Computed values

r²SCAN run on Na6CaBr8 [Fm-3m], (311) surface plane finished: surface energy = 0.28 J/m²
Meep, on r²SCAN run on CuAuSe3 [C2/c] finished: wire-grid extinction ratio at 365 nm = 16.0 dB, wire-grid transmittance at 365 nm = 70 %